Simulation summary

[RPA, on RPBE's structures] permingeatite (Cu₃SbSe₄), (112) surface, sites: 2: RPA adsorption energy of OOH = 3.77 eV
[HSE06 hybrid DFT] Ge3Te2S (P3m1): calculated minimum direct band gap = 0.95 eV, calculated SOC-corrected band gap = 0.49 eV
[r2SCAN meta-GGA] CoAl2F9 (P-3m1): formation energy from the elements = -3.3 eV per atom
[HSE06 hybrid DFT] Rb₃Bi₂I₆Cl₃ (P3̄m1, No. 164): calculated VBM–CBM gap = 2.6 eV
[r2SCAN meta-GGA] beta-tantalum (P4₂/mnm, No. 136), (310) surface: specific surface energy = 2.8 J m⁻²; vs measured: Ta (bcc, Im-3m): mean surface energy = 2.9 J/m² (value for 0 K)
[r2SCAN meta-GGA] Cu₂ZrSn (P6₃/mmc, No. 194): net magnetic moment μ = 0.0 Bohr magnetons per atom
[r2SCAN meta-GGA] YPd8Au2 (C2/m), (100) surface: E_vac − EF = 5.0 eV
[r2SCAN+rVV10] MgGeTeO₆ (P3̄1c, No. 163): modulus of rigidity (G) = 82 GPa, modulus of elasticity in tension = 208 GPa
[r2SCAN meta-GGA] Zr₂CoCuSn₂ (I4̄2d, No. 122), (105) surface, no spin: specific surface energy = 2.0 J m⁻²
[r2SCAN+rVV10] KSCN (Pbcm): density = 2.00 g/cm^3, formation energy ΔEcp relative to the most competing phases = 30 meV/atom, atomization energy per atom = 4.67 eV per atom; vs measured: density = 1.88 g/cm³ (298 K)
[r2SCAN meta-GGA] β-ZrSi (Cmcm), dilute Re solute: solution energy of Re on the Si site = 1.24 eV, Si-site substitutional solution enthalpy of Re at solute saturation = 1.78 eV, volume change per Re atom substituting for Si = 8.3 Å3, Eb(Re_Si–vacancy) = 0.27 eV
[r2SCAN meta-GGA] Ti₁₁O₁₈ (P1, No. 1): modulus of rigidity (G) = 84 GPa, modulus of elasticity in tension = 223 GPa